bare Ru(0001), pentakis(dimethylamido)tantalum adsorbed on a full inhibitor layer of bis(dimethylamino)dimethylsilane (bound by SiMe2(NMe2)2 → SiC6H17N2* + ½ H2; 1.9 per nm²), less one molecule per cell,, 1.57 nm² cell by transition-state theory on r2SCAN+rVV10 (remark: not checked against measurements; with estimated vibrations) → Arrhenius E_des for intact molecular desorption at 250 °C 1.14 eV, log10 of the desorption prefactor of the molecularly adsorbed species in s⁻¹ at 250 °C 19.6, log10 of the rate coefficient for molecular desorption in s⁻¹ at 150 °C 6.0, log10 of the rate coefficient for molecular desorption in s⁻¹ at 250 °C 8.6, log10 of the rate coefficient for molecular desorption in s⁻¹ at 350 °C 10.4
the reactant complex of the gas-phase reaction Ru(tmm)(CO)2 + SiH(OSiH3)3 → RuH(Si(OSiH3)3)(tmm)(CO)2, singlet; second reactant: a molecular model of a hydride; surface modeled: silica; tmm: trimethylenemethane by ωB97X-D3(BJ) → relative entropy at 298 K and 1 bar (vs. separated reactants) -196.4 J/(mol K), Ru–Si distance for the extra bond between the two reactants 2.42 Å, Ru-Si Mayer bond order (extra bond between the reactants) 0.67, Ru–H distance for the extra bond between the two reactants 1.64 Å, Ru-H Mayer bond order (extra bond between the reactants) 0.50, C–Si distance for the extra bond between the two reactants 2.88 Å
Al3Sc (Pm-3m), (2 1 1) slab, outer planes as cut: AlSc/Al2/AlSc/Al2 at depths of 0.0/0.8/1.7/2.5 Å by r2SCAN+rVV10//rev-vdW-DF2 (remark: not checked against measurements) → E_surf (at mid-range chemical potentials) 1.70 J/m²
amorphous In-Ga-Zn oxide (In:Ga:Zn = 1:4:1), O atom (bonded to 2 In and 1 Ga; 3.43 Å from the defect) at interstitial H (charge +1; as a hydroxyl; nearest metals Ga at 2.4 Å, Ga at 2.5 Å, Ga at 2.6 Å, Ga at 2.6 Å and In at 2.7 Å) by LAK on r2SCAN geometries (remark: such values missed their lab check; a learned potential made the glass; the sign means little, as η is near 1) → ¹⁷O QCC (C_Q) -3.87 MHz
amorphous indium-zinc oxide (2:1 In:Zn), O atom (neighbours Zn at 1.93 Å (which has 4 O), Zn at 2.00 Å (4 O), Zn at 2.02 Å (4 O), In at 2.33 Å (6 O); 3.11 Å from the defect) at an O vacancy (charge +1; the missing O was bonded to 2 In and 2 Zn; nearest metals In at 1.8 Å, Zn at 2.3 Å, Zn at 2.6 Å, In at 2.6 Å and Zn at 3.3 Å) by r2SCAN (remark: not checked against measurements; a learned potential made the glass; it may ionize in a larger cell; this form is never the stable one in HSE06) → A_iso(¹⁷O) -52.7 MHz, oxygen-17 principal hyperfine parameter A of smallest magnitude -35.6 MHz, principal ¹⁷O hyperfine coupling constant of intermediate magnitude -35.9 MHz, ¹⁷O hyperfine principal value (largest in magnitude) -86.5 MHz
amorphous In-Ga-Zn-O (In:Ga:Zn = 1:1:2), In atom (bonded to 4 O and 1 H; to 5 O without the defect; 1.90 Å from the defect) at an O vacancy holding one H (charge +1; as H on metal; the missing O was bonded to 1 In and 3 Zn; nearest metals Zn at 1.8 Å, In at 2.1 Å, Zn at 2.3 Å, Zn at 2.5 Å and Zn at 3.6 Å) by r2SCAN (remark: not checked against measurements; a learned potential made the glass; without the cell's charged background, about 0.2 eV higher per unit of positive charge; with the core hole its sign may differ) → initial-state In 1s core-level binding energy shift relative to the In average in the defect-free film 0.61 eV, ΔEB(In 1s, initial state) with respect to the same site in the defect-free cell 0.61 eV
wurtzite AlN with Lu on 8.33% of the cation sites, stress-free, one quasi-random Al44Lu4N48 cell by HSE06 (remark: the same calculation in r2SCAN+rVV10 missed its lab check) → thickness-extensional coupling factor squared, k_t² 9.5 %
3C-SiC (F-43m), substitutional vanadium on the C site by r2SCAN → Q_Bader(V), q = +3 0.95 e, Q_Bader(V), q = +2 0.84 e, Q_Bader(V), q = +1 0.76 e, Q_Bader(V), q = 0 0.59 e
gas-phase reaction MoF(OH)4 → Mo(OH)4 + F by PBE0-D3(BJ) → enthalpy of bond dissociation at 298 K 440.9 kJ/mol, reaction entropy at a temperature of 298 K and a pressure of 1 bar 156 J/(mol K)
rutile SnO2, substitutional Al on the Sn site, ground-state configuration in each charge state by HSEsol (remark: not checked against measurements) → charge-state transition level (+/0) referenced to the VBM 0.18 eV, pressure coefficient of ε(+1/0) − EV -9 meV/GPa, rate of change with pressure of EC − ET for the (+1/0) level 62 meV/GPa
the gas-phase reaction Zn(C2H5)(acac) → Zn(C2H5) + acac, acac: acetylacetonate by CCSD(T)//PBE0-D3(BJ) (remark: not checked against measurements) → heat of reaction, ΔH, at 298 K 419.3 kJ/mol
substitutional defect Sn_Se in an unsupported InSe sheet one monolayer thick by HSE06 (remark: such sites, shapes and spins missed their lab check) → net spin polarization N_↑ − N_↓ in the -2 charge state 0.0 μB, nearest-neighbor distance of the Sn atom (to In) in the -2 charge state 2.82 Å, Bader (QTAIM) charge of the Sn atom, q = -2 -0.05 e
a-Al2O3 with an OH site density of 7.2 sites/nm², reaction O-H* + HfI4 → O-HfI3* + HI, 1.11 nm² surface unit cell, gas-phase pressure of 10 Pa by transition-state theory on HSE06-D3(BJ)//r2SCAN+rVV10 (remark: r2SCAN+rVV10 missed its lab check on sticking probabilities; a higher saddle may lie on the way; a lower path may exist; includes a surface proton's move; one patch of a glass that a learned potential made; other bonds change too; the slab has a lower form) → lg(r_net / s⁻¹) per site, competing pathways excluded, T = 150 °C -2.5, lg(r_net / s⁻¹) per site, competing pathways excluded, T = 250 °C 1.0, lg(r_net / s⁻¹) per site, competing pathways excluded, T = 350 °C 3.2, lg(r_net / s⁻¹) per site, competing pathways excluded, T = 450 °C 3.8
polar o-ZrO2 co-doped with cation-site Nb (12.5%) and anion-site N (6.25%), zero external stress, single Zr28Nb4O60N4 SQS cell, concerted ferroelectric switching via tetragonal geometry by PBEsol (remark: not checked against measurements; the tetragonal structure is distorted) → barrier height for polarization switching 42.8 meV per formula unit, energy offset of the reversed-polarization state from the starting state, without dopant migration -0.5 meV per formula unit, spontaneous polarization Ps (half the switched charge along c) 55.3 μC cm⁻²
interstitial H in a non-crystalline In-Ga-Zn mixed oxide (In:Ga:Zn = 3:1:2 by moles of metal), mean across sites by HSE06 (remark: a learned potential made the glass; not checked against measurements; the RPA puts such levels lower in energy; some of its traps are shallow in r2SCAN, and may ionise in a larger cell) → charge-state transition level (+/−) under the CBM -0.93 eV, trap depth below EC of the (+1/-1) level, after any downhill migration hop in each charge state -0.93 eV
Al(CH3)3* on Cl-precovered Rh(111), 6.0 Cl nm⁻², cell cross-section 1.01 nm^2 by optB88-vdW//rev-vdW-DF2 (remark: the same calculation in rev-vdW-DF2 missed its lab check on clean surfaces; the layer rearranges into a higher form than its reference, and a lower one may exist) → adsorbate binding energy (negative = attractive) -1.58 eV, coverage-induced change in adsorption energy from the clean surface (positive if weaker) 0.58 eV